Crystal & Space group & System & Theory & Remark & Result \\
\hline
gaseous Rh(PF3)2⁺ & - & singlet, cation of: bis(trifluorophosphine)rhodium & B2GP-PLYP-D3(BJ)//ωB97X-D3(BJ) & - & singlet-to-triplet electronic energy change 0.75 eV \\
the gas-phase dissociative electron attachment e⁻ + c-C4F8 → c-C4F7 + F⁻ & - & parent molecule: octafluorocyclobutane & PBE0-D3(BJ)//ωB97X-D3(BJ) & not checked against measurements & thermochemical threshold Eth(0 K) 1.45 eV \\
(110) face of tungsten with a half monolayer of atomic oxygen adsorbed in threefold hollow positions (2×1 periodicity) & - & tetrakis(ethylmethylamido)hafnium adsorbed, 1.13 nm² surface unit cell & RPBE//r²SCAN+rVV10 & not checked against measurements; crowded by its periodic images & molecular adsorption energy (negative if bound) 1.52 eV \\
C(0001) (graphite) & - & one impact of a neutral 56 eV Ar atom, incident along the normal, aimed at a point 0.1 Å from the middle of the widest gap between the top atoms, on a line that passes 1.32 Å from C at the top and 1.36 Å from C at the top, slab at 0 K, at the moment of the greatest force on the projectile & r²SCAN & not checked against measurements; one trajectory, not a mean & potential energy U, with U = 0 for the slab at rest and the projectile infinitely far away 23.05 eV \\
Gd-doped tetragonal (P42/nmc) HfO2 with Gd on 12.5% of cation sites and compensating vacancies on 3.12% of O sites & - & polar-phase (111) in-plane lattice, ε∥ = +2%, this phase in its lowest-energy epitaxial orientation, single quasirandom Hf28Gd4O62 supercell & r²SCAN+rVV10 & the tetragonal cell is distorted, and is tetragonal only on average & effective coordination number of Gd 7.8; average bond distance of Gd to its bonded neighbors 2.383 Å; effective coordination number of Hf 6.5; average bond distance of Hf to its bonded neighbors 2.135 Å; effective coordination number of O 3.4; average bond distance of O to its bonded neighbors 2.157 Å \\
Si(110) with all other surface sites terminated by H & - & reaction SiCl3* + H* → SiCl2* + HCl(g) (elimination from an adsorbed fragment; the group's Cl leaves with the other site's H, and its Si atom bonds to that site) at two bonded surface atoms (Si-SiCl3 and Si-H), 1.25 nm² surface cell & HSE06-D3(BJ)//r²SCAN+rVV10 with a ωB97M-V cluster correction & not checked against measurements & energy of reaction including desorption of the gaseous product 2.64 eV; reaction energy (to the adsorbed products, before desorption) 2.48 eV; energy required to desorb the gaseous product 0.16 eV \\
amorphous InGaZnO4 & - & O atom (bonded to 1 In and 2 Ga; 3.22 Å from the defect) at an O vacancy (charge 0; the missing O was bonded to 2 In and 1 Ga; nearest metals In at 1.9 Å, In at 1.9 Å, Ga at 3.0 Å, In at 3.1 Å and Ga at 3.5 Å) & LAK on r²SCAN geometries & such values missed their lab check; a learned potential made the glass & ¹⁷O quadrupole coupling C_Q (eQV_zz/h) 5.26 MHz \\
gas-phase dissociation SiH(NMe2)2 → SiH(NMe2) + NMe2 & - & - & PBE0-D3(BJ)//ωB97X-D3(BJ) & not checked against measurements & dissociation energy at 0 K 2.25 eV \\
interstitial hydrogen near the interface between amorphous Al2O3 and the underlying amorphous InGaZnO4 & - & 5.2 Å inside a-Al2O3 from interface 2, coordinated by 1 O (q = +1) or 1 Al (q = -1) & HSE & one site in one model; shallow levels aren't counted & only stable charge state within the gap of amorphous InGaZnO4 1 e \\
TiN & Fm-3m & relaxed shear on the (110) plane in the [1-10] direction at a fixed hydrostatic pressure of −2 GPa, stress and strain measured from equilibrium at that pressure & GGA-PBEsol & - & shear force per unit deformed area at 1.4% shear strain 3.59 GPa; shear force per unit deformed area at 3.5% shear strain 8.72 GPa; shear force per unit deformed area at 7% shear strain 16.6 GPa; shear force per unit deformed area at 10.5% shear strain 23.6 GPa \\
gaseous RuCl2(CO)3 & - & name: tricarbonyldichlororuthenium & r²SCAN-D4//ωB97X-D3(BJ) & not checked against measurements & ionisation energy (vertical) 9.47 eV; adiabatic ionisation energy 9.34 eV; vertical electron affinity 2.33 eV; adiabatic electron affinity (AEA) 2.88 eV; vertical detachment energy of the anion 3.21 eV \\
beta-Ga2O3 & - & V_Ga, 4-fold O-coordinated Ga site, mean distance 1.84 Å, total magnetic moment 2 μB for q = -1 and 1 μB for q = -2, metastable configuration for q = -1 & r²SCAN & one charge is never the lowest (negative U); from an extrapolated curve; such values missed their lab check & lattice relaxation energy in charge state -1, starting from the relaxed structure of charge state -2 0.61 eV; Huang–Rhys factor in charge state -1, starting from the geometry of charge state -2 14 \\
amorphous InGaZnO_x (In/Ga/Zn molar ratio 1/3/2) & - & O atom (bonded to 1 In, 1 Ga and 2 Zn at 1.93 to 2.26 Å), sample 2, generated by quenching, no defect introduced & LAK on r²SCAN geometries & such values missed their lab check; a learned potential made the glass & ¹⁷O quadrupole coupling C_Q (eQV_zz/h) -3.24 MHz \\
Ir(111) with a quarter monolayer of O adsorbed at fcc hollows in a (2×2) pattern & - & surface O atom (bonded to Ir, and to C of the adsorbate; 0.8 Å above the adsorbate-free surface's top heavy atom) beside reacted CH2 (split into CH (on Ir and O) and H (on Ir)), areal coverage of 0.98 per square nanometer & PBEsol ΔSCF on r²SCAN+rVV10 geometries & other products may be lower & O 1s core-level binding energy relative to EF (calibrated against one experimental peak) 531.10 eV \\
first transition state in the aqueous cleavage of the Si-N bond of Si(OH)3-NHSi(OH)3 (a cluster model of silicon nitride) by water & - & 3 further explicit waters, in pure water, associative path; at this point: Si-O forms & B3LYP-D4/C-PCM & - & length of the Si–N bond to the leaving group 1.857 Å; magnitude of the imaginary vibrational frequency 119 cm⁻¹; Si-O distance (forming bond) 2.398 Å; angle between the forming bond and the leaving-group bond 178 deg \\
HI adsorbed on Ru/Si-terminated CsCl-type RuSi(110) & - & - & optB88-vdW//rev-vdW-DF2 & the same calculation in rev-vdW-DF2 missed its lab check on binding energies & harmonic-oscillator adsorption free energy at 10 Pa, 200 °C 0.52 eV; harmonic-oscillator adsorption free energy at 10 Pa, 300 °C 0.74 eV; harmonic-oscillator adsorption free energy at 10 Pa, 400 °C 0.95 eV \\
amorphous SiO2 with 4.1 OH/nm² & - & reaction O-H* + Hf(NMe2)4 → O-Hf(NMe2)3* + HNMe2 (Hf(NMe2)4 = tetrakis(dimethylamido)hafnium) at a full inhibitor layer of 1,3-dimethylimidazol-2-ylidene (bound by IMe + H* → C5H9N2*; 0.7 per nm²), 10 Pa gas pressure, 1.45 nm² cell & transition-state theory on optB88-vdW//r²SCAN+rVV10 & not checked against measurements; from a constrained structure, not a true saddle; one patch of a glass that a learned potential made; the slab has a lower form; with estimated vibrations & log₁₀ of the net reaction rate per surface site (s⁻¹) at 150 °C, side reactions ignored 4.1; log₁₀ of the net reaction rate per surface site (s⁻¹) at 250 °C, side reactions ignored 2.8; log₁₀ of the net reaction rate per surface site (s⁻¹) at 350 °C, side reactions ignored 1.6 \\
bulk monoclinic (P21/c) ZrO2 & - & clamped to the polar phase's lattice in its (001) plane, twofold axis a along the polar phase's long axis & RPBE on r²SCAN+rVV10 geometries & not checked against measurements & energy relative to the polar phase at that lattice -71 meV per formula unit \\
gaseous Ta(NMe2)2 & - & name: bis(dimethylamido)tantalum & PBE0-D3(BJ)//ωB97X-D3(BJ) & not checked against measurements; a ground state's spin is unsure & adiabatic ionisation energy 5.59 eV \\
reaction of the F⁻ anion with the silicon nitride model compound SiH(OH)2-NHSiH3 to break the Si–N bond under aqueous conditions & - & extra explicit waters: 3, etchant: 1 M, mechanism: associative & r²SCAN-D4/SMD//B3LYP-D4 & this method missed its lab check; ωB97M-V's Si-N barriers are far below those from measured etch rates & overall free-energy barrier ΔG‡ (25 °C, largest climb from the reactants or any earlier minimum) 46.7 kJ mol⁻¹; log10 of the Eyring rate constant per bond (s⁻¹) at 25 °C and 1 M etchant 4.6 \\
P21/c monoclinic phase of Hf0.75Zr0.25O2 with Ba dopants at 3.12% of cation sites and charge-neutralizing O vacancies at 1.56% of sites & - & fully relaxed, single Hf23Zr8BaO63 SQS & r²SCAN+rVV10 & - & effective coordination number of Ba 5.8; average bond distance of Ba to its bonded neighbors 2.543 Å; effective coordination number of Hf 6.7; average bond distance of Hf to its bonded neighbors 2.125 Å; effective coordination number of Zr 6.6; average bond distance of Zr to its bonded neighbors 2.137 Å \\
a-Al2O3 on a-In3GaZn2O8 & - & O atom (bonded to 1 N at 1.54 Å and 2 Al at 1.79 to 1.80 Å; bonded to the added N; 4.3 Å into the amorphous Al2O3 from the interface) at an O vacancy with added N (charge +1; 5.2 Å into the amorphous Al2O3 from the interface) in a stack & HSE06 ΔSCF & atoms' shifts narrowly missed their lab check; one small model of the interface; includes a wider rearrangement of the stack & EB(O 1s, with defect) − EB(O 1s, same atom without defect) 1.64 eV \\
gas-phase ion-pair formation e⁻ + SiMe2(vinyl) → SiMe(vinyl)⁺ + CH3⁻ + e⁻ & - & - & PBE0-D3(BJ)//ωB97X-D3(BJ) & not checked against measurements & thermochemical threshold Eth(0 K) 10.37 eV \\
Si (Fd-3m) substitutionally doped with 1.5×10²¹ cm⁻³ C (3.12 at.%) & - & neutral dopants in a periodic supercell, undoped r2SCAN lattice parameters, without SOC & r²SCAN & not checked against measurements & dopant-induced VB edge shift (host-core reference) 0.003 eV; VBM spectral weight 93 %; percentage contribution of carbon to the valence band maximum (VBM) 2.9 %; CBM shift upon doping, with host-core alignment 0.016 eV; remaining spectral weight at the bottom of the conduction band 94 %; C character of the CBM 3.2 % \\